r2SCAN gives an O vacancy with added N near the interface of amorphous Al2O3 on amorphous InGaZnO4 (1.5 Å into the amorphous InGaZnO4 from interface 1) (remark: one site in one model; the carrier is trapped on other atoms nearby; not checked against measurements) a binding energy (positive if bound) relative to a free N atom (charge +1 before and after) of 3.46 eV and a binding energy (positive if bound) relative to a free N atom (charge 0 before and after) of 3.87 eV.

HSE06 predicts that an O vacancy with added N near the interface of amorphous Al2O3 on amorphous InGaZn4O7 (6.4 Å into the amorphous InGaZn4O7 from interface 1) (remark: one site in one model; includes a wider rearrangement of the stack; not checked against measurements) has a binding energy (positive if bound) relative to a free N atom (charge +1 before and after) of 3.56 eV.

r2SCAN gives V_O + N near the interface of a-SiO₂ on a-InGaZnO₄ (a-InGaZnO₄ side of interface 1, d = 0.8 Å) (remark: one site in one model; not checked against measurements) a binding energy (positive if bound) relative to a free N atom (charge +1 before and after) of 4.33 eV and a binding energy (positive if bound) relative to a free N atom (charge 0 before and after) of 5.39 eV.

r2SCAN gives an O vacancy with added N near the interface of amorphous Al2O3 on bixbyite In2O3(001) (5.2 Å into the amorphous Al2O3 from interface 1) (remark: one site in one model; a nearby site is lower; a lower state of another sort isn't counted; a lower structure may be missing; not checked against measurements) a binding energy (positive if bound) relative to a free N atom (Fermi level at the CBM of bixbyite In2O3) of 5.41 eV.